{"formula": "O vacancy decorated with 2 H atoms in the interfacial region of HfO₂/SiO₂ on Si₀.₇₅Ge₀.₂₅(001) strained to Si", "case": "in amorphous SiO₂ on top of Si₀.₇₅Ge₀.₂₅(001), 2.8 Å away from their boundary, interface 1", "xc": "HSE06 hybrid DFT", "remark": "one site in one model; not checked against measurements", "−ΔE for the capture of 2 free H atoms, with q = 0 before and after capture [eV]": 6.88, "Eb relative to 2 isolated H atoms (Eb > 0 if bound), EF at the valence band maximum of Si₀.₇₅Ge₀.₂₅ [eV]": 6.88, "Eb(2 H), free-atom reference, positive if bound, EF = E_VBM + Eg/2 of Si₀.₇₅Ge₀.₂₅ [eV]": 6.88, "Eb relative to 2 isolated H atoms (Eb > 0 if bound), EF at the conduction band minimum of Si₀.₇₅Ge₀.₂₅ [eV]": 6.88}
{"formula": "V_O–2H complex near the interface of a-Hf₀.₅Zr₀.₅O₂ on a-SiO₂", "case": "depth in a-Hf₀.₅Zr₀.₅O₂ = 1.2 Å, relative to interface 1", "xc": "HISS", "remark": "one site in one model; a nearby site is lower; a lower state of another sort isn't counted; a lower structure may be missing; the passivant doesn't stay bonded at the defect; its depth differs with its charge; not checked against measurements", "energy released on binding 2 free H atoms, for EF = E_VBM of amorphous Hf₀.₅Zr₀.₅O₂ [eV]": 11.19, "passivation energy gain relative to 2 free H atoms (positive = bound), for a midgap Fermi level in a-Hf₀.₅Zr₀.₅O₂ [eV]": 5.08}
{"formula": "silicon vacancy with 2 added hydrogen atoms near the interface of Si₂N₂O on silicon(001)", "case": "3.5 Å from interface 1 on the Si side", "xc": "HISS", "remark": "one site in one model; a broken-symmetry spin state; includes a wider rearrangement of the stack; not checked against measurements", "−ΔE for the capture of 2 free H atoms, with q = 0 before and after capture [eV]": 7.14}